Calculated properties

compound & method & nearest-neighbor Rh distance at the saddle point of the minimum-barrier hop [Å] & height h at the TS of the most favorable hop, above the top atom of the clean surface [Å] & Bader charge at the transition state for the most favourable hop [e] & magnitude of the adatom's Hirshfeld spin moment at the transition state of the lowest-barrier hop [μB] \\
\hline
Mn adatom on Rh(111) & GGA-PBEsol & 2.37 & 1.91 & 0.63 & 4.23 \\